DFT results

Formula	System	Method	Remark	Result
V_Si near the interface of SiO₂ on polar 4H-SiC surfaces (interface model 3)	depth 5.8 Å in 4H-SiC from interface 1, Si-face (0001) 4H-SiC/SiO₂, 4-fold C-coordinated site	HISS	one site in one model; the defect moves or rebonds away from this site; includes a wider rearrangement of the stack; the same calculation in HSE06 missed its lab check	(+2/+1) charge transition level above the VBM of 4H-SiC 1.51 eV; (+1/0) charge transition level above the VBM of 4H-SiC 2.37 eV
interstitial C near the interface of Al2O3 on 4H-SiC(0001)	4.0 Å into the amorphous Al2O3 from interface 2, the C face, (000-1), of 4H-SiC against Al2O3, bonded to 1 Al + 2 O at charge +2, bonded to 5 Al at charge -4	TASK	one site in one model; includes a wider rearrangement of the stack; not converged with the cell's size; the same calculation in HSE06 missed its lab check	(+2/0) charge transition level above the VBM of 4H-SiC 0.12 eV